Within PBE, ZnMgGe₄O₁₀ (space group #38) is found to have a formation energy from the elements of -1.66 eV/atom.
Within r2SCAN, antifluorite dimagnesium germanide (at 2 GPa) is found to have a hole effective mass (harmonic mean over directions) of 0.212 m_0 and a melting temperature of 1515 K. When Mg2Ge (CaF2 type, Fm-3m) at ambient pressure is measured, the hole mass is 0.31 m_e (single value for the two degenerate upper valence bands). When Mg2Ge (Fm-3m) at ambient pressure is measured, the melting point is 1105 °C.
Within PBEsol, MoTaN₂ (space group #123) (on the lattice of TaNbN2) is found to have a mean nearest-neighbor separation of 2.186 Å and an average distance from the Mo site to its 6 nearest neighbors of 2.187 Å.
Within LDA (VWN), TiCrN₂ (space group #123) is found to have a density of states N(E) averaged over approximately EF ± 0.2 eV of 0.491 states/eV per atom, an average electron speed at the Fermi level of 4.208 10⁵ m/s, a spin polarization near the Fermi level of 16.95 % and a largest atomic spin magnetic moment of 2.188 Bohr magnetons.